Calculated properties

[ωB97M-V//r2SCAN+rVV10] bulk crystalline AlF3 (R-3c), etch reaction AlF3(s) + 3 Hacac(g) → Al(acac)3(g) + 3 HF(g) (remark: only r2SCAN+rVV10 has a lab check's verdict): overall reaction energy per removed atom = 1.91 eV
[ωB97M-V//r2SCAN+rVV10] amorphous Al2O3 with an unpassivated surface, reaction Al* + 3 HCl(g) + PMe3(g) → Al vacancy holding 3 H + AlCl3(PMe3)(g) at a top Al atom (originally bonded to 3 O), 1.11 nm² cell (remark: not checked against measurements; one patch of a glass that a learned potential made): overall reaction energy per removed atom = -3.52 eV
[rev-vdW-DF2//r2SCAN+rVV10] bulk ZrF4 (C2/c), etch reaction ZrF4(s) + 2 NH3(g) → ZrF4(NH3)2(g) (remark: only r2SCAN+rVV10 has a lab check's verdict): overall reaction energy per removed atom = 0.21 eV
[rev-vdW-DF2//r2SCAN+rVV10] ZrF4 (β polymorph), (100) surface, reaction Zr* + 4 F* + HNMe2(g) → Zr vacancy + ZrF3(NMe2)(g) + HF(g) at a top Zr atom (originally bonded to 6 F), 1.54 nm² cell (remark: r2SCAN+rVV10 missed its lab check on which materials etch): overall reaction energy per removed atom = 3.65 eV
[ωB97M-V//r2SCAN+rVV10] amorphous HfO2 with 6.7 F per nm², reaction Hf* + 4 F* + 2 Al(CH3)3(g) → Hf vacancy + HfF2(CH3)2(g) + 2 AlF(CH3)2(g) at a top Hf atom (originally bonded to 5 F and 1 O), 1.19 nm² cell (remark: r2SCAN+rVV10 missed its lab check on which materials etch; one patch of a glass that a learned potential made; the surface is metastable, as it has a lower form): overall reaction energy per removed atom = 4.82 eV